Formula  Space group  System  Functional  Remark  Result
Sr2Pd4PSb3  P-4m2  As substituting for P, 1 in 4  DFT-PBEsol  -  density of electronic states g(E) within roughly 0.4 eV on either side of the Fermi level 0.475 states/eV per atom
cubic VIr7  #225  -  DFT (r2SCAN)  -  density of electronic states g(E) within roughly 0.4 eV on either side of the Fermi level 0.760 states/eV per atom
SrCo2GeP  I4mm  -  DFT-PBEsol  -  density of electronic states g(E) within roughly 0.4 eV on either side of the Fermi level 0.635 states/eV per atom
PtCu3  Pm-3m  Be substituting for Cu, 1 in 24  r2SCAN+SOC  -  density of electronic states g(E) within roughly 0.4 eV on either side of the Fermi level 0.386 states/eV per atom
triclinic SnSi5C2Ge4  #1  point defect V_Ge⁰ (site 2 of 4), 24 atoms/cell  hybrid DFT (HSE06)  -  density of electronic states g(E) within roughly 0.4 eV on either side of the Fermi level 0.158 states/eV per atom
KOsOCl4  -  substitutional Rb impurity at the K site in a sheet, 1-in-4 replacement  hybrid DFT (HSE06)  -  density of electronic states g(E) within roughly 0.4 eV on either side of the Fermi level 0.041 states/eV per atom; spin polarisation of the electronic states near the Fermi level -77.67 %; largest atomic spin magnetic moment 1.281 Bohr magnetons
tetragonal Ti2Ir2Au  #127  point defect Co_Ir, on 1 of 12 sublattice sites  DFT (LDA)  -  density of electronic states g(E) within roughly 0.4 eV on either side of the Fermi level 0.631 states/eV per atom
Au3In4  I-43d  -  r2SCAN+SOC  doubtful  density of electronic states g(E) within roughly 0.4 eV on either side of the Fermi level 0.287 states/eV per atom
trigonal Sr6Rh2Ag  #162  point defect Pd_Rh, 25% Pd substitution  HISS  -  density of electronic states g(E) within roughly 0.4 eV on either side of the Fermi level 0.490 states/eV per atom
tetragonal TiPd  #123  point defect Cu_Pd, on 1 of 16 sublattice sites  r2SCAN+rVV10  -  density of electronic states g(E) within roughly 0.4 eV on either side of the Fermi level 1.105 states/eV per atom
monoclinic WInO4  #14  -  DFT (r2SCAN)  -  density of electronic states g(E) within roughly 0.4 eV on either side of the Fermi level 0.398 states/eV per atom
triclinic Sr2Ni  #2  -  vdW-DF-cx  -  density of electronic states g(E) within roughly 0.4 eV on either side of the Fermi level 0.875 states/eV per atom
Ca6Ag16N  Im-3m  neutral Ag interstitial, 46-atom cell  hybrid DFT (HSE06)  -  density of electronic states g(E) within roughly 0.4 eV on either side of the Fermi level 0.303 states/eV per atom
C40 tantalum disilicide  -  point defect Au_Ta, 16.7% Au substitution  hybrid DFT (HSE06)  -  density of electronic states g(E) within roughly 0.4 eV on either side of the Fermi level 0.236 states/eV per atom
Ca2Pt3CuGa4  P-4m2  -  DFT (r2SCAN)  -  density of electronic states g(E) within roughly 0.4 eV on either side of the Fermi level 0.444 states/eV per atom
orthorhombic SrLaTi2O6  #31  point defect H_O (site 3 of 4), on 1 of 24 sublattice sites  DFT (r2SCAN)  -  density of electronic states g(E) within roughly 0.4 eV on either side of the Fermi level 0.326 states/eV per atom
trigonal CoNiAl3  #156  -  rMS-RPBEl  -  density of electronic states g(E) within roughly 0.4 eV on either side of the Fermi level 0.546 states/eV per atom
hexagonal V2GaC  #194  -  r2SCAN+rVV10  -  density of electronic states g(E) within roughly 0.4 eV on either side of the Fermi level 0.555 states/eV per atom
Li2Ta3N5  C2/m  Nb substituting for Ta (site 2 of 3), 16.7% Nb  HSEsol  -  density of electronic states g(E) within roughly 0.4 eV on either side of the Fermi level 0.106 states/eV per atom
hexagonal Au5Ag  #187  point defect Zn_Ag, on 1 of 4 sublattice sites  hybrid DFT (HSE06)  -  density of electronic states g(E) within roughly 0.4 eV on either side of the Fermi level 0.256 states/eV per atom
monoclinic Ca3Hf2ZrAs6  #12  -  LAK  -  density of electronic states g(E) within roughly 0.4 eV on either side of the Fermi level 0.109 states/eV per atom
CsCl-type ruthenium aluminide  -  point defect As_Ru, on 1 of 16 sublattice sites  HISS  -  density of electronic states g(E) within roughly 0.4 eV on either side of the Fermi level 0.307 states/eV per atom
tetragonal Ti3CN2  #129  point defect V_N⁰ (site 2 of 2), 48 atoms/cell  hybrid DFT (HSE06)  -  density of electronic states g(E) within roughly 0.4 eV on either side of the Fermi level 0.257 states/eV per atom
Mg4Au3Ga  P4/mmm  neutral Mg vacancy (8-fold site), 32-atom cell  DFT (r2SCAN)  doubtful  density of electronic states g(E) within roughly 0.4 eV on either side of the Fermi level 0.271 states/eV per atom